{"compound": "Ba2Nb5O9", "space_group": "P4/mmm", "system": "r2SCAN-optimized geometry", "method": "DFT-r2SCAN", "mean Fermi velocity [×10⁵ m/s]": 5.86}
{"compound": "a-SiO2 (4.1 OH/nm²)", "system": "reaction O-H* + MoOCl4 → O-MoOCl3* + HCl at a full inhibitor layer of acetic acid (bound by AcOH + OH* → C2H3O2* + H2O; 3.4 per nm²), less one molecule per cell,, 1.45 nm² supercell", "method": "HSE06-D3(BJ)//r2SCAN+rVV10", "remark": "not checked against measurements; one patch of a glass that a learned potential made; the slab has a lower form", "transition-state energy (relative to the separated reactants) [eV]": 0.16, "activation barrier (from the adsorbed state) [eV]": 1.13, "shift of the transition-state energy by the inhibitor (inhibited less uninhibited surface, each at its best site) [eV]": 0.57, "reaction energy (from the separated reactants to the adsorbed products) [eV]": -0.70, "reaction energy (from the separated reactants to the separated products) [eV]": -0.41}
{"compound": "Ir(acac)(CO)2/Ir(211)", "system": "acac: acetylacetonate", "method": "optB88-vdW//rev-vdW-DF2", "remark": "the same calculation in rev-vdW-DF2 missed its lab check on binding energies", "harmonic free energy of adsorption at 10 Pa (200 °C) [eV]": -2.87, "harmonic free energy of adsorption at 10 Pa (300 °C) [eV]": -2.58, "harmonic free energy of adsorption at 10 Pa (400 °C) [eV]": -2.29}
{"compound": "isolated system of one neutral potassium atom and one neutral scandium atom", "system": "lowest-energy electronic state found", "method": "scalar-relativistic r2SCAN", "highest occupied orbital energy (1.1 Å apart) [eV]": -3.42, "highest occupied orbital energy (1.2 Å apart) [eV]": -2.97, "highest occupied orbital energy (1.3 Å apart) [eV]": -3.05, "highest occupied orbital energy (1.4 Å apart) [eV]": -2.86, "highest occupied orbital energy (1.5 Å apart) [eV]": -2.71, "highest occupied orbital energy (1.6 Å apart) [eV]": -2.59}
{"compound": "amorphous Ga2O3", "system": "O vacancy holding one H (charge 0; as H on metal; the missing O was bonded to 3 Ga; nearest metals Ga at 1.7 Å, Ga at 1.9 Å, Ga at 2.1 Å, Ga at 2.8 Å and Ga at 3.1 Å)", "method": "DFT-HSE06", "remark": "not checked against measurements; a learned potential made the glass", "energy relative to the mean of the two neighbouring charge states (positive if this form is never stable) [eV]": 0.28}
{"compound": "surface reaction SiClI(a) → SiI(a) + Cl(a) on the Si termination of TiSi(210) (unit cell axes b < c < a)", "method": "optB88-vdW//rev-vdW-DF2", "remark": "not checked against measurements", "reaction energy (each species adsorbed separately) [eV]": 0.04}
{"compound": "surface reaction RhCl(CO)2(ads) + SiCl3(ads) → Rh(CO)2(ads) + SiCl4(ads) on the Si-terminated (011) surface of MnP-type RhSi (lattice parameters b < a < c)", "method": "r2SCAN+rVV10//rev-vdW-DF2", "remark": "this method puts whole depositions too far uphill", "reaction energy (each species adsorbed separately) [eV]": 0.77}
{"compound": "ζ′-Au5Sn", "system": "r2SCAN-optimized geometry", "method": "LAK", "product ρλ of resistivity and mean free path (constant mean free path, along a) [×10⁻¹⁶ Ω m²]": 10.9, "product ρλ of resistivity and mean free path (constant mean free path, along c) [×10⁻¹⁶ Ω m²]": 14.7, "product ρλ of resistivity and mean free path (constant mean free path, from the conductivity's mean over directions) [×10⁻¹⁶ Ω m²]": 12.0}
{"compound": "the gas-phase reaction Cu(hfac)(OH2) → Cu(hfac) + H2O", "system": "hfac: hexafluoroacetylacetonato", "method": "a collision-limit estimate on ωB97M-V//PBE0-D3(BJ)", "remark": "not checked against measurements", "log10 of an upper bound on the high-pressure rate constant in s⁻¹ (200 °C)": 7.6, "log10 of an upper bound on the high-pressure rate constant in s⁻¹ (300 °C)": 9.2, "log10 of an upper bound on the high-pressure rate constant in s⁻¹ (400 °C)": 10.2}
{"compound": "ε1-copper germanide", "space_group": "Pmmn", "system": "axes labelled so that a is shorter than b", "method": "RPBE + Boltzmann transport", "remark": "the same calculation in r2SCAN missed its lab check", "electron mean free path at 295 K, as ρλ over the phonon-limited resistivity (along a) [nm]": 11.8, "electron mean free path at 295 K, as ρλ over the phonon-limited resistivity (along b) [nm]": 10.4, "electron mean free path at 295 K, as ρλ over the phonon-limited resistivity (along c) [nm]": 10.2, "current-weighted electron mean free path at 295 K (along a) [nm]": 12.2, "current-weighted electron mean free path at 295 K (along b) [nm]": 10.7, "current-weighted electron mean free path at 295 K (along c) [nm]": 10.7}
{"compound": "ZrO2:Cr (Pca2₁, 6.25% cation-site substitution, 1.56% of O sites vacant for charge balance)", "system": "stress-free, single Zr30Cr2O63 special quasirandom structure, collective polarization reversal through the Pbcm intermediate with oxygen crossing the cation planes", "method": "r2SCAN+rVV10", "volume per cation site (at the transition state) [Å³]": 32.72, "theoretical band gap (at the transition state) [eV]": 1.83}
{"compound": "cobalt disilicide", "space_group": "Fm-3m", "system": "random distribution of Si on the Co sublattice, Co-site fraction 36%, overall site fraction 12.1/100, no phonons, direction-averaged", "method": "r2SCAN + Kubo-Greenwood on PBEsol geometries", "remark": "not checked against measurements; a cell changed shape, which a film might not allow", "residual resistivity [μΩ cm]": 144, "residual resistivity per defect concentration [μΩ cm per % of sites]": 12}
{"compound": "rhombohedral yttrium oxyfluoride", "space_group": "R-3m", "system": "Si_O", "method": "DD-RSH-CAM", "remark": "an unsure finite-size correction; the host's gap may be too wide", "transition level above valence band (+6/+5) [eV]": 5.25, "transition level below conduction band (+6/+5) [eV]": 3.28}
{"compound": "isolated system of one neutral chromium atom and one neutral bismuth atom", "system": "lowest electronic state found, classical scattering, repulsive part of the potential, vs. center-of-mass energy", "method": "scalar-relativistic MP2", "remark": "not checked against measurements; less sure, as one determinant describes the pair poorly", "momentum-transfer cross section (at 100 eV) [Å²]": 5.00, "momentum-transfer cross section (at 300 eV) [Å²]": 3.09, "momentum-transfer cross section (at 1000 eV) [Å²]": 1.67, "momentum-transfer cross section (at 3000 eV) [Å²]": 0.903}
{"compound": "Zr5Pb3Si", "space_group": "P63/mcm", "system": "r2SCAN structure", "method": "DFT-PBEsol", "mean Fermi velocity [×10⁵ m/s]": 3.18}
{"compound": "gaseous RuMe2⁺", "system": "quartet, cation of: dimethylruthenium", "method": "ωB97X-D3(BJ)", "zero-point energy [eV]": 1.908}